Simulation summary

| Compound | Space group | Functional | Result |
|---|---|---|---|
| Y2Pt4ZnSn3 | P-4m2, No. 115 | r2SCAN | unscreened plasma energy of free electrons 4.41 eV; least unscreened plasma energy over polarisations 3.16 eV; lowest plasmon 14.29 eV; plasmonic quality −ε1/ε2 at 633 nm 0.34; sunlight absorbed by an opaque piece 42 %; daylight through a 10 nm film 42 % |
| K2CuVS4 | Fddd, No. 70 | r2SCAN+rVV10 | electrons per atom (filled shells, K 3p) 6.0; band centre from the valence band top (filled shells, K 3p) -13.43 eV; electrons per atom (filled shells, Cu 3d) 9.6; band centre from the valence band top (filled shells, Cu 3d) -2.21 eV; electrons per atom (filled shells, V 3d) 3.8; band centre from the valence band top (filled shells, V 3d) -2.73 eV |
| Y2PdGe2 | C2/m, No. 12 | r2SCAN | states at the Fermi level per eV per atom of its element (Y 4d) 0.63; states at the Fermi level per eV per atom of its element (Pd 4d) 0.22; states at the Fermi level per eV per atom of its element (Ge 4s) 0.013; states at the Fermi level per eV per atom of its element (Ge 4p) 0.23 |
| MgRh2B | Pmma, No. 51 | r2SCAN | states at the Fermi level 0.30 per eV per atom |
| Ag2MnInS4 | I-4, No. 82 | r2SCAN | electrons per atom (filled shells, Ag 4d) 9.7; band centre from the Fermi level (filled shells, Ag 4d) -3.32 eV; electrons per atom (filled shells, Mn 3d) 5.3; band centre from the Fermi level (filled shells, Mn 3d) -2.79 eV; electrons per atom (filled shells, In 5s) 1.0; band centre from the Fermi level (filled shells, In 5s) -6.91 eV |
| Ba8As3P2 | P2/m, No. 10 | r2SCAN+rVV10 | electrons outside the atoms per formula unit 0.39 |
| Rh6AuZn5 | Immm | r2SCAN | states at the Fermi level 0.78 per eV per atom |
| Zr2Ti3Rh | R-3m, No. 166 | r2SCAN | states at the Fermi level per eV per atom of its element (Zr 4d) 0.79; states at the Fermi level per eV per atom of its element (Ti 3d) 1.34; states at the Fermi level per eV per atom of its element (Rh 4d) 0.16 |
| C12H18BrNO3 | P21, No. 4 | r2SCAN+rVV10 | electrons per atom (filled shells, N 2p) 3.5; band centre from the valence band top (filled shells, N 2p) -5.32 eV; electrons per atom (filled shells, Br 4p) 5.1; band centre from the valence band top (filled shells, Br 4p) -1.19 eV |
| SrAm2Se4 | I-42d | r2SCAN+rVV10 | mean Bader basin volume (Sr) 17.9 Å³; mean Bader basin volume (Am) 20.9 Å³; mean Bader basin volume (Se) 29.6 Å³ |
| Sr2PtZn4Ga3 | P-4m2, No. 115 | r2SCAN | reflectance (450 nm) 55 %; reflectance (550 nm) 65 %; reflectance (633 nm) 61 %; reflectance (650 nm) 61 % |
| Ba2PdPtCu6 | R-3m | r2SCAN | interband ε2 (3 eV) 11; interband ε2 (5 eV) 4.5 |
| SrPd2InGa2 | P-3m1, No. 164 | r2SCAN | mean Bader charge (Sr) 1.42 e; mean Bader charge (Pd) -0.90 e; mean Bader charge (In) 0.50 e; mean Bader charge (Ga) -0.06 e |
| LaCo2GaN | Cmcm, No. 63 | r2SCAN | electrons per atom (filled shells, La 5d) 2.0; band centre from the Fermi level (filled shells, La 5d) -2.96 eV; electrons per atom (filled shells, La 4f) 0.2; band centre from the Fermi level (filled shells, La 4f) -2.28 eV; electrons per atom (filled shells, Co 3d) 7.7; band centre from the Fermi level (filled shells, Co 3d) -2.29 eV |
| Y4COS2 | P2/m, No. 10 | HSE06 | theoretical band gap 0.00 eV |
| Rb2SrNp2O7 | I4/mmm | r2SCAN | distance to the next valence band of its spin 0.82 eV |